Calculated properties

RhPt3Sn4 [P2/m] | r2SCAN meta-GGA | interband ε2 at 0.5 eV 17 | interband ε2 at 0.75 eV 11 | interband ε2 at 1 eV 13 | interband ε2 at 1.25 eV 21 | interband ε2 at 1.5 eV 20 | interband ε2 at 2 eV 9.1
La4Ni2Hg3 [P2/m] | r2SCAN meta-GGA | interband ε2 at 0.5 eV 80 | interband ε2 at 0.75 eV 55 | interband ε2 at 1 eV 41 | interband ε2 at 1.25 eV 28 | interband ε2 at 1.5 eV 20 | interband ε2 at 2 eV 17